First-principles data

* V3ZrC4 (Pmm2), fixed TiV3C4 cell: r²SCAN (remark: without LO-TO splitting) ω_max(Γ) 766 1/cm
* ZnSnSe2 (R3m), under 1 GPa: HSE06 theoretical Eg (direct) 1.038 eV